First-principles data

r2SCAN+U gives Li4CoFe3P4O16 (#6) an effective mass of electrons of 42.00 m_0.

r2SCAN predicts that Y4Pd3Sn (Pmm2) has an ε″ (interband, 0.5 eV) of 38, an ε″ (interband, 0.75 eV) of 29, an ε″ (interband, 1 eV) of 34, an ε″ (interband, 1.25 eV) of 26, an ε″ (interband, 1.5 eV) of 22 and an ε″ (interband, 2 eV) of 13.